## stishovite (SiO2) in P42/mnm, at 5 GPa
GGA-PBEsol results
incompressibility: 319 GPa
measured: SiO2 (stishovite (rutile type), P42/mnm): bulk modulus 302 GPa (single crystal, isothermal, pressure derivative 2.60)

## LiIn in #221
PET-OMat-S (machine-learned potential) results
incompressibility: 29 GPa
measured: bulk modulus 46 GPa (β-brass type, high-pressure phase, zero-pressure value from compression data)

## Al4TaC4 in #164
SevenNet-0 (machine-learned potential) results
incompressibility: 179 GPa

## wurtzite HgSe in #186
MACE-MPA-0+D3(BJ) (machine-learned potential) results
incompressibility: 44 GPa
measured: HgSe (F-43m): bulk modulus 48.3 GPa

## TaW6 in #69
EAM (force field) results
incompressibility: 290 GPa

## cubic BaPbO3 in #221
MACE-MPA-0 (machine-learned potential) results
incompressibility: 97 GPa

## ferrite (Fe)
MACE-MPA-0 (machine-learned potential) results
incompressibility: 204 GPa
measured: bulk modulus 169.8 GPa (293 K, soft iron)

## Sc2YInN4 in #25
GGA-PBEsol results
incompressibility: 189 GPa

## TaNb2V3N6 in #6
PET-OMat-S (machine-learned potential) results
incompressibility: 328 GPa

## Al3Ti2 in R-3m
GGA-PBE results
incompressibility: 95 GPa

## MnRh2Lu in Fm-3m
PET-OMat-S (machine-learned potential) results
incompressibility: 134 GPa

## Sr3PBi in #221
CHGNet 0.3.0 (machine-learned potential) results
incompressibility: 28 GPa

## ordered Cd0.75Zn0.25S in #215, using the Cd3ZnSe4 cell parameters
SevenNet-0 (machine-learned potential) results
incompressibility: 25 GPa

## ScBi2FeO6 in #146
PET-OMat-S (machine-learned potential) results
incompressibility: 103 GPa

## CuFe in #166
MACE-MPA-0 (machine-learned potential) results
incompressibility: 139 GPa

## Fe2GaSb in P21
SevenNet-0 (machine-learned potential) results
incompressibility: 125 GPa

## MgSnN2 in #160
DFT-LDA results
incompressibility: 126 GPa

## SrEuMg4Sb4 in #10
PET-OMat-S (machine-learned potential) results
incompressibility: 37 GPa

## TiN in #194
GGA-PBE results
incompressibility: 276 GPa
measured: TiN (rock-salt, Fm-3m): bulk modulus 318 GPa

## sulvanite Cu3NbS4 in #215
DFT-LDA results
incompressibility: 51 GPa

## ordered Sc0.5Al0.5N in #123
GGA-PBEsol results
incompressibility: 227 GPa

## CoCu3Al3 in #160
EAM (force field) results
remark: doubtful: it relaxed to a cell whose proportions differ from the given one's by over 8%
incompressibility: 90 GPa

## Nb
PET-OMAD-S (machine-learned potential) results
incompressibility: 147 GPa
measured: bulk modulus 170.2 GPa (bcc)

## Co2Ni3Cu3 in #99
SevenNet-0 (machine-learned potential) results
incompressibility: 178 GPa

## wurtzite GaSb
r2SCAN meta-GGA results
incompressibility: 54 GPa
measured: GaSb (4-coordinated, F-43m): bulk modulus 56.1 GPa

## TaNb2C3 in P-6m2
GGA-PBE results
incompressibility: 277 GPa

## ordered Ga0.2Al0.8P in #8
PET-OMAD-S+D3(BJ) (machine-learned potential) results
incompressibility: 87 GPa

## Ga2Al2NP3 in Pm
PET-OMAD-S (machine-learned potential) results
incompressibility: 92 GPa

## α-Sn
GFN1-xTB (tight binding) results
incompressibility: 59 GPa
measured: bulk modulus 42.5 GPa (semiconducting form)

## MgCu3O4 in #156
PET-OMat-S (machine-learned potential) results
incompressibility: 131 GPa

## InGaS2 in P63mc
PBE+D3(BJ) results
incompressibility: 31 GPa

## MnBr2 in C2/m, on the lattice of MnCl2
rVV10 results
incompressibility: 61 GPa
measured: unstrained MnBr2 (P-3m1): bulk modulus 18.7 GPa